BN (F-43m), vacancy of N next to interstitial H, charge +1, spin 1/2, about C3v symmetry, nucleus: B with 4 N at 1.55 to 1.59 Å, 4.3 Å from the atom with the most spin, mean of 3 alike
functional: PBEsol on HSE06 geometries
isotropic ¹¹B hyperfine coupling constant: 6.50 MHz
dipolar hyperfine coupling T of ¹¹B (A∥ = a_iso + 2T): 0.90 MHz
¹¹B quadrupolar coupling constant CQ: 0.47 MHz
site spin magnetisation (Voronoi-cell integration): 0.009 electrons